Calculated properties

Crystal, System, Theory, Remark, "log10 θeq of the intact molecule at 250 °C, neglecting reactions"
a-SiO2 with a surface OH coverage of 4.1 per nm², "tetrakis(dimethylamido)hafnium adsorbed on a full inhibitor layer of methanesulfonic acid (bound by MeSO3H + OH* → CH3SO3* + H2O; 3.4 per nm²), 10 Pa gas pressure, 1.45 nm² cell", transition-state theory on ωB97M-V//r2SCAN+rVV10, "not checked against measurements; one patch of a glass that a learned potential made; the adsorbed precursor has a lower state, perhaps behind a barrier; the slab has a lower form; with estimated vibrations", -9.4
clean (0001) surface of ruthenium, "tricarbonyl(2,3-dimethylbutadiene)ruthenium adsorbed on a full inhibitor layer of acetylacetone (enol) (bound by Hacac → C5H7O2* + ½ H2; 2.5 per nm²), less one molecule per cell,, 10 Pa gas pressure, 1.57 nm² cell", transition-state theory on optB88-vdW//r2SCAN+rVV10, "not checked against measurements; it binds more strongly between the inhibitors; the inhibitors move aside, over an unknown barrier; with estimated vibrations", -7.3